DFT results

Compound; System; Functional; Remark; Result
transition state for C penetration into the Ir(100) surface; carbon coverage 1.7 nm⁻², connecting the most favorable sites at most 2.15 Å and 2.15–4.3 Å beneath the surface; rev-vdW-DF2; the real surface reconstructs, unlike this one; "largest displacement of a host atom 0.33 Å; strain energy of the host lattice 1.73 eV"
subsurface interstitial O under the Rh(100) surface; the most weakly bound atom of an adsorbed layer of 10.4 O atoms/nm² (6 per cell), with the others left on the surface, most stable site 2.15 to 4.3 Å deep; rev-vdW-DF2; the layer reconstructs the surface, and other reconstructions may be lower; "largest displacement of a host atom (in the cell, from all its O atoms together) 1.50 Å; strain energy of the host lattice (in the cell, from all its O atoms together) 3.42 eV"
transition state for diffusion of H into the stepped Mo(321) surface; the most weakly bound atom of an adsorbed layer of 14.4 H atoms/nm² (8 per cell), with the others left on the surface, between its most stable site up to 2.15 Å deep and that 2.15 to 4.3 Å deep; rev-vdW-DF2; -; "largest displacement of a host atom (in the cell, from all its H atoms together) 0.23 Å; strain energy of the host lattice (in the cell, from all its H atoms together) 0.61 eV"
atomic fluorine occupying a subsurface interstice of aluminum/scandium-terminated Al3Sc(111); 1.1 fluorine atoms per nm², in the most stable of the sites lying 2.15 to 4.3 Å under the surface; rev-vdW-DF2; -; "largest displacement of a host atom 0.36 Å; strain energy of the host lattice 0.69 eV"
saddle-point configuration for an inward O hop at the Si-terminated TaSi2(10-12) surface; adsorbed oxygen at 4.9 atoms per nm² (5 per cell), only the most loosely bound atom going subsurface, between its most favorable sites on the surface and at most 2.15 Å below it; rev-vdW-DF2; the saddle leads to a state with a displaced host atom; "largest displacement of a host atom (in the cell, from all its O atoms together) 1.08 Å; strain energy of the host lattice (in the cell, from all its O atoms together) 3.22 eV"
atomic fluorine occupying a subsurface interstice of nickel/silicon-terminated NiSi(111); axes b < a < c, 1.3 F atoms/nm², most stable site up to 2.15 Å deep; rev-vdW-DF2; "a host atom moved far off its site; metastable, as a structure with a displaced host atom lies lower"; "largest displacement of a host atom 1.49 Å; strain energy of the host lattice 1.96 eV"
subsurface interstitial F under the Al-terminated γ-TiAl(110) surface; indices of the four-atom cell, 1.5 F atoms/nm², most stable site up to 2.15 Å deep; rev-vdW-DF2; -; "largest displacement of a host atom 0.40 Å; strain energy of the host lattice 0.88 eV"
transition state for diffusion of O into the Al-terminated θ-CuAl2(001) surface; adsorbed oxygen at 5.5 atoms per nm² (4 per cell), only the most loosely bound atom going subsurface, between its most favorable sites on the surface and at most 2.15 Å below it; rev-vdW-DF2; -; "largest displacement of a host atom (in the cell, from all its O atoms together) 0.81 Å; strain energy of the host lattice (in the cell, from all its O atoms together) 1.10 eV"